DFT results

Experimentally, ScYO3 (perovskite, Pnma) has a density of 4.931 g/cm³ (from unit-cell volume). According to r²SCAN, ScYO$_{3}$ [P2$_{1}$/m, no. 11] has a theoretical density of 4.320 g/cc, an average nearest-neighbor distance of 2.074 Å, an a of 5.179 Å, a lattice parameter b of 3.413 Å, a c-axis lattice parameter of 7.914 Å and an angle between the a and c axes of the conventional cell of 92.24 degrees.